{"formula": "β-Si3N4(0001) (NH2: 6.0 nm⁻², NH: 6.0 nm⁻²)", "case": "etch step (*N)2TiF2 + H2O(g) → (*N)TiF2(OH) + *NH (H2O breaking the Ti-N back bond; once the site has reacted with 1 HF; Ti in place of the reacting Si atom; the site also has a dative bond to *NH2), computational cell spanning 1.50 nm² in the surface plane", "xc": "r2SCAN+rVV10", "zero-point contribution to the activation barrier measured from the adsorbed reactant [eV]": -0.08, "zero-point vibrational energy (ZPVE) contribution to the transition state energy relative to isolated reactants [eV]": 0.00, "ΔE_ZPE of adsorption into the pre-reaction state [eV]": 0.08, "ZPE correction to the reaction energy (separated reactants → product) [eV]": 0.12}
{"formula": "amorphous InGaZnO4 (cooled at 270 K/ps)", "case": "96 O atoms, defect-free, quenched sample 8", "xc": "DFT (r2SCAN)", "remark": "not checked against measurements; a learned potential made the glass", "initial-state O 1s BE shift vs. the overall O mean, averaged over the 9 atoms with 2 Ga and 1 Zn nearest neighbors [eV]": -0.03, "initial-state O 1s BE shift vs. the overall O mean, averaged over the 4 atoms with 2 Ga and 2 Zn nearest neighbors [eV]": 0.24, "initial-state O 1s BE shift vs. the overall O mean, averaged over the 3 atoms with 1 Ga and 2 Zn nearest neighbors [eV]": -0.16, "initial-state O 1s BE shift vs. the overall O mean, averaged over the 4 atoms with 1 Ga and 3 Zn nearest neighbors [eV]": 0.09, "initial-state O 1s BE shift vs. the overall O mean, averaged over the 6 atoms with 2 In and 1 Ga nearest neighbors [eV]": -0.16, "mean deviation of the initial-state 1s binding energy from the all-oxygen average for the 14 oxygen atoms bonded to 2 In, 1 Ga and 1 Zn [eV]": 0.17}